Task: estimate the r²SCAN result for the interstitially N-doped Σ5 (210)[001] STGB in Al3Sc (AuCu3 type) (0.89 solute atoms/nm²) (remark: not checked against measurements).
Answer: segregation energy from the same sort of site in bulk Al3Sc (negative if bound) (most stable site) -0.75 eV